Compound; Space group; System; Method; Remark; Result
Fe6LaMo6O36Sr11; P1, #1; S interstitial (S_i); r2SCAN+U; with one O atom pushed out of its site; "binding energy of an extra sulfur atom to the host lattice -3.49 eV; V(host + one S atom) − V(host) 22.1 Å^3"
Zr2Si; I4/mcm; interstitial S; r2SCAN; -; "binding energy of an extra sulfur atom to the host lattice -0.24 eV; V(host + one S atom) − V(host) 19.1 Å^3; net cell magnetic moment change ΔM for one added S atom 0.00 μB"